DFT results

1. Ti4N5 (I4/m), dilute Li solute: r2SCAN heat of solution of Li -0.73 eV, heat of solution of Li at saturation 1.34 eV, change of volume by one atom of Li 2.4 Å³
2. Zr₂GeN (P6₃/mmc, hexagonal), isolated Li solute atom: r2SCAN heat of solution of Li -0.41 eV, heat of solution of Li at saturation 0.09 eV, change of volume by one atom of Li -5.0 Å³
3. FeCo10B3 (Fm-3m), dilute Li solute: r2SCAN heat of solution of Li 0.51 eV, heat of solution of Li at saturation 0.51 eV, change of volume by one atom of Li 0.3 Å³